Computed values

- Y2ZnMnO6 (space group C2/m), Sb substituting for Mn, 1 in 4: DFT-HSE06 lattice constant a 9.516 Å, lattice constant b 5.360 Å, lattice constant c 5.358 Å, mean distance from the doped site to its 6 nearest neighbours 1.961 Å, change in volume per atom 3.977 %
- Zn2In3MnS8 (space group R-3m): DFT-PBEsol magnetic moment 0.29 μB per atom
- Sb2Se5Sn (space group P1), neutral Sb vacancy defect (site 1 of 2), cell size N_atoms = 32: vdW-DF2 net spin moment of the cell 1 μB, largest spin moment on one atom 0.367 μB
- AlIn3O8Zn2 (space group R-3m), neutral Al on the In site, cell size N_atoms = 28: DD-RSH-CAM calculated widest gap near the Fermi level 4.714 eV, calculated gap between filled and empty levels 4.714 eV
- β1-AlCu3, Al-site Pb, substituted fraction x = 1/8: DFT-HSE06 density of states within about 0.4 eV of the Fermi level 0.230 states/eV per atom
- (1 0 1)-oriented Pd2Zn2Zr surface (space group P4/mbm), film 10.6 angstroms in thickness: BEEF-vdW work function 4.18 eV
- (0001)-oriented Ga8Pt6Si surface (space group R-3), film 10.5 angstroms in thickness: DFT-r2SCAN mean distance to the nearest neighbour 2.512 Å, distance between the film's outermost nuclei 8.842 Å, shortest distance between two atoms 2.409 Å
- IrMgPtTi (space group I-4m2), Pt-site Ni, substituted fraction x = 1/8: DFT-PBEsol substitution energy 1.20 eV
- Pb4Cd2S3Se3 (space group C2/m): PET-OMat-S (machine-learned potential) bulk modulus 52 GPa
- Cu2LaSbSn (space group P4/nmm): DFT-r2SCAN density of states within about 0.2 eV of the Fermi level 0.124 states/eV per atom
- (10-10)-oriented CeInPd2 surface (space group P6_3/mmc), film 11.9 angstroms in thickness: DFT-PBEsol mean distance to the nearest neighbour 2.746 Å, distance between the film's outermost nuclei 10.14 Å, shortest distance between two atoms 2.657 Å
- (1 0 0)-oriented AlMg2Rh2 surface (space group P4/mbm), film 6.3 angstroms in thickness: DFT-r2SCAN work function 3.79 eV